{"compound": "amorphous In-Ga oxide (In:Ga = 1:1)", "system": "In atom (with a share of the trapped electrons; neighbours O at 2.07, 2.17, 2.48 and 2.62 Å; nearest metal In at 2.73 Å; 2.67 Å from the defect) at interstitial H (charge -1; as a hydroxyl; nearest metals Ga at 2.4 Å, Ga at 2.6 Å, Ga at 2.6 Å, In at 2.7 Å and In at 3.4 Å)", "method": "r2SCAN ΔSCF", "remark": "not checked against measurements; a learned potential made the glass; metals trap two of the electrons, and in HSE06 such forms are almost never as stable as charge +1; without the cell's charged background, about 0.2 eV higher per unit of positive charge", "core-level In 3d binding-energy shift (relative to its element's mean in the defect-free film) [eV]": -0.27}
{"compound": "CH₃CH₂OH* dissociation to CH₃CHOH* + H* on CH₂CHCH₂/Ir(111) with 2.9 CH₂CHCH₂ species/nm²", "system": "surface cell area 1.03 nm²", "method": "rev-vdW-DF2", "C-H distance in the transition state (breaking bond) [Å]": 1.55, "magnitude of the transition state's imaginary frequency (rigid slab) [cm-1]": 828, "net Bader charge on the adsorbate in the transition state [e]": 0.05, "zero-point correction to the forward barrier [eV]": -0.15}
{"compound": "ZnTe (F-43m) at a substitutional P doping level of 5.6×10²⁰ cm⁻³ (Te-site dopant fraction x = 3.12%)", "system": "without spin-orbit coupling, r2SCAN+rVV10 cell size and shape kept as before doping, periodically spaced neutral dopants", "method": "TASK on r2SCAN geometries", "remark": "not checked against measurements", "Fermi level below the valence band edge (undoped host with as many holes in jellium) [eV]": 0.164}
{"compound": "monoclinic Ga₂O₃", "system": "complex of a Be dopant on a Ga site and a F dopant on an O site (BeGa–FO), charge 0, on the Ga site with 4 O at 1.84 to 1.87 Å and the O site with 3 Ga at 1.84 to 1.94 Å, atom: O with 1 Be at 1.61 Å and 3 Ga at 2.03 to 2.07 Å, 1.6 Å from the defect", "method": "r2SCAN ΔSCF", "remark": "such values missed their lab check", "core-level O 1s binding-energy shift (relative to the same site in the perfect crystal) [eV]": -0.33, "core-level O 1s binding-energy shift (relative to the mean over O's sites in the perfect crystal) [eV]": -0.22, "initial-state part of the O 1s shift (relative to the same site in the perfect crystal) [eV]": -0.50, "final-state (screening) part of the O 1s shift (relative to the same site in the perfect crystal) [eV]": 0.17}